compound, space group, system, method, remark, result
SrPt₂As₂(001) surface, #14, 13.3-Å-thick slab, mBEEF, -, density of states within about 0.4 eV of the Fermi energy 0.440 states/eV per atom
BiIn3Se6, P21/m, -, LDA, doubtful: it includes the strain energy of another functional's geometry, formation energy -0.43 eV/atom
Pd7Ni5, -, "(100) film, about 11 Å thick", BEEF-vdW, -, density of states within about 0.2 eV of the Fermi energy 1.504 states/eV per atom; DOS spin polarization near EF -70.82 %; largest on-site spin moment 0.856 Bohr magnetons
scheelite-type calcium molybdate, #88, "sodium at the calcium position, 1 in every 8 substituted", GGA-PBEsol, "doubtful: the moment doesn't fit the electron count, so bands are partly filled on this k-mesh", total magnetic moment per cell 0.528 Bohr magnetons; largest on-site spin moment 0.022 Bohr magnetons